According to PBE, WTiCAl [R3m] has a density of states within about 0.2 eV of the Fermi level of 0.606 states/eV per atom and a mean Fermi velocity of 3.275 10⁵ m/s. According to WC, TiSi [Cmmm] has a density of states within about 0.2 eV of the Fermi level of 0.536 states/eV per atom. According to WC, CoCu [P4/nmm] has a density of states within about 0.2 eV of the Fermi level of 0.935 states/eV per atom, a mean Fermi velocity of 3.119 10⁵ m/s, a spin polarisation near the Fermi level of -59.24 % and a largest spin moment on one atom of 1.449 μB. At the LDA level, SbNiTe3 [C2/m] (at p = 4.5 GPa) shows a density of states within about 0.2 eV of the Fermi level of 0.538 states/eV per atom. According to SCAN, TiFe2Pd [P4mm] (remark: doubtful) has a density of states within about 0.2 eV of the Fermi level of 0.727 states/eV per atom, a mean Fermi velocity of 3.032 10⁵ m/s, a spin polarisation near the Fermi level of -40.45 % and a largest spin moment on one atom of 3.122 μB. At the RPBE level, ε-Hf3N2 (+2% [0001] uniaxial strain) shows a density of states within about 0.2 eV of the Fermi level of 0.309 states/eV per atom, an energy relative to the unstrained cell of 6.079 meV/atom and a uniaxial stress, positive in tension of 6.540 GPa. At the rSCAN level, Ag3CuSn2 [Immm] shows a density of states within about 0.2 eV of the Fermi level of 0.315 states/eV per atom. At the PBEsol level, KLaNb2O6 [P4/mmm] shows a density of states within about 0.2 eV of the Fermi level of 0.287 states/eV per atom.